First-principles data

At the DFT (LDA) level, a neutral Zr-on-Zn antisite in Zr4ZnGa (space group P4/mcc) (24-atom cell) (remark: doubtful: the average over energy may be far from the value at the Fermi level itself, and can even change the other way) shows an electronic DOS in a window of about ±0.4 eV centered on the Fermi energy of 1.083 states/eV per atom.
At the r2SCAN+SOC level, SnSi6CGe6 (space group No. 1) shows an electronic DOS in a window of about ±0.4 eV centered on the Fermi energy of 0.067 states/eV per atom.
At the mBEEF level, Nb incorporated on the Sb sublattice (NbSb) (site 2 of 4) in Sb8Te3 (space group No. 166) (dopant: Nb, 12.5%) shows an electronic DOS in a window of about ±0.4 eV centered on the Fermi energy of 0.501 states/eV per atom.
At the DFT-PBEsol level, Cu incorporated on the Ir sublattice (CuIr) in AuIrTi4 (space group No. 123) (1-in-4 replacement) shows an electronic DOS in a window of about ±0.4 eV centered on the Fermi energy of 0.636 states/eV per atom.
At the DFT-PBEsol level, Mn incorporated on the Mo sublattice (MnMo) in Mo2Ti (space group No. 227) (1-in-16 replacement) shows an electronic DOS in a window of about ±0.4 eV centered on the Fermi energy of 0.724 states/eV per atom.
At the DFT-r2SCAN level, a neutral H interstitial (H_i) in Mo2WHfSi8 (space group No. 65) (supercell of 24 atoms) shows an electronic DOS in a window of about ±0.4 eV centered on the Fermi energy of 0.193 states/eV per atom.
According to vdW-DF2, Co2NpSi2 (space group No. 139) (remark: not the ground state) has an electronic DOS in a window of about ±0.4 eV centered on the Fermi energy of 1.258 states/eV per atom, a spin polarisation in the vicinity of the Fermi level of 50.59 % and a highest spin moment of any atom of 3.391 μB.
At the vdW-DF3-opt1 level, PbRu17B18 (space group No. 160) shows an electronic DOS in a window of about ±0.4 eV centered on the Fermi energy of 0.338 states/eV per atom.
At the DFT-r2SCAN level, neutral As on the P site (AsP) (site 3 of 5) in Nb7TaAsP7 (space group No. 3) (supercell of 32 atoms) shows an electronic DOS in a window of about ±0.4 eV centered on the Fermi energy of 0.223 states/eV per atom.
According to DFT-PBEsol, Mo substituting for Pt in L12 FePt3 (space group Pm-3m) (1 in 24) (remark: not the ground state; doubtful) has an electronic DOS in a window of about ±0.4 eV centered on the Fermi energy of 1.037 states/eV per atom, a spin polarisation in the vicinity of the Fermi level of -42.29 %, a total spin magnetic moment of the cell of 31.18 μB and a highest spin moment of any atom of 3.240 μB.
According to rVV10, W incorporated on the Sn sublattice (WSn) (next to 6 Te) in SnZrS2Te2 (space group No. 156) (1-in-8 replacement) has an electronic DOS in a window of about ±0.4 eV centered on the Fermi energy of 0.429 states/eV per atom.
According to DFT-PBEsol, Sb incorporated on the P sublattice (SbP) in NiGdP (space group No. 194) (1-in-12 replacement) has an electronic DOS in a window of about ±0.4 eV centered on the Fermi energy of 0.490 states/eV per atom, a spin polarisation in the vicinity of the Fermi level of 8.82 %, a total spin magnetic moment of the cell of 85.87 μB and a highest spin moment of any atom of 7.017 μB.
According to DFT-HSE06, a neutral H interstitial (H_i) in Zn6Au6Ca (space group No. 191) (supercell of 39 atoms) has an electronic DOS in a window of about ±0.4 eV centered on the Fermi energy of 0.271 states/eV per atom.
At the DFT-r2SCAN level, Ag substituting for Pt (next to 11 Fe and 1 Mn) in MnFe8Pt3 (space group P2/m) (1 in 6) (remark: not the ground state) shows an electronic DOS in a window of about ±0.4 eV centered on the Fermi energy of 0.619 states/eV per atom, a spin polarisation in the vicinity of the Fermi level of -55.20 %, a total spin magnetic moment of the cell of 56.58 μB and a highest spin moment of any atom of 3.845 μB.
At the DFT (LDA) level, Al substituting for Os in Li2OsCl6 (space group R-3) (1 in 4) shows an electronic DOS in a window of about ±0.4 eV centered on the Fermi energy of 0.373 states/eV per atom, a spin polarisation in the vicinity of the Fermi level of -59.45 %, a total spin magnetic moment of the cell of 6.729 μB and a highest spin moment of any atom of 1.366 μB.
At the DFT-PBEsol level, Ti substituting for Ta (site 1 of 2) in HfTa2MoC3 (space group R3m) (1 in 8) shows an electronic DOS in a window of about ±0.4 eV centered on the Fermi energy of 0.357 states/eV per atom.
According to DFT-PBEsol, neutral Ga on the Mg site (GaMg) (next to 12 Mg) in SnGaMg14 (space group No. 187) (supercell of 32 atoms) has an electronic DOS in a window of about ±0.4 eV centered on the Fermi energy of 0.417 states/eV per atom.
At the r2SCAN+SOC level, Li incorporated on the Pd sublattice (LiPd) in SnPdAg2 (space group No. 187) (1-in-9 replacement) (remark: doubtful) shows an electronic DOS in a window of about ±0.4 eV centered on the Fermi energy of 0.428 states/eV per atom.
According to r2SCAN+SOC, Sc incorporated on the Nb sublattice (ScNb) in MoW6Nb (space group No. 123) (1-in-4 replacement) has an electronic DOS in a window of about ±0.4 eV centered on the Fermi energy of 0.390 states/eV per atom.
At the DFT-PBEsol level, V4N5 (space group No. 87) shows an electronic DOS in a window of about ±0.4 eV centered on the Fermi energy of 0.543 states/eV per atom.
According to HSE06+D3(BJ), P incorporated on the S sublattice (PS) in TaHfS2Se2 (space group No. 12) (1-in-12 replacement) has an electronic DOS in a window of about ±0.4 eV centered on the Fermi energy of 0.265 states/eV per atom.
According to v2-sregTM, a neutral N interstitial in BaCaIr2N2 (space group P-4m2) (24-atom cell) (remark: doubtful) has an electronic DOS in a window of about ±0.4 eV centered on the Fermi energy of 0.331 states/eV per atom.
At the r2SCAN+D3(BJ)-ATM level, a neutral native Y interstitial (Y_i) in Mo2YSi2C (space group No. 123) (supercell of 48 atoms) shows an electronic DOS in a window of about ±0.4 eV centered on the Fermi energy of 0.497 states/eV per atom.
At the DFT-HSE06 level, Ca incorporated on the Sr sublattice (CaSr) in ZnPdMgSr (space group No. 160) (1-in-13 replacement) shows an electronic DOS in a window of about ±0.4 eV centered on the Fermi energy of 0.424 states/eV per atom.
According to r2SCAN+SOC, Sb incorporated on the Ge sublattice (SbGe) in WGe2 (space group No. 139) (1-in-18 replacement) has an electronic DOS in a window of about ±0.4 eV centered on the Fermi energy of 0.235 states/eV per atom.
According to DFT-PBEsol, SnGeSi6 (space group No. 156) has an electronic DOS in a window of about ±0.4 eV centered on the Fermi energy of 0.104 states/eV per atom.
At the DFT-PBEsol level, a neutral Sc vacancy (VSc) in Cu3ScY2 (space group No. 123) (supercell of 24 atoms) shows an electronic DOS in a window of about ±0.4 eV centered on the Fermi energy of 0.765 states/eV per atom.
At the DFT-HSE06 level, a neutral Pt vacancy (VPt) (next to 10 Cu and 2 Pt) in Cu7Pt3 (space group No. 2) (supercell of 30 atoms) shows an electronic DOS in a window of about ±0.4 eV centered on the Fermi energy of 0.245 states/eV per atom.
According to DFT (LDA), Nb incorporated on the Ta sublattice (NbTa) (site 1 of 3) in Ta3Si5C8 (space group No. 156) (dopant: Nb, 11.1%) has an electronic DOS in a window of about ±0.4 eV centered on the Fermi energy of 0.321 states/eV per atom.
According to r2SCAN+rVV10, Al substituting for Ni in TiNiAg (space group I4mm) (1 in 9) has an electronic DOS in a window of about ±0.4 eV centered on the Fermi energy of 0.528 states/eV per atom.
At the DFT-r2SCAN level, Rh5NbZr6 (space group No. 71) shows an electronic DOS in a window of about ±0.4 eV centered on the Fermi energy of 0.725 states/eV per atom.
According to optB88-vdW, a neutral N vacancy (VN) in NbTi3N (space group No. 221) (supercell of 35 atoms) has an electronic DOS in a window of about ±0.4 eV centered on the Fermi energy of 0.842 states/eV per atom.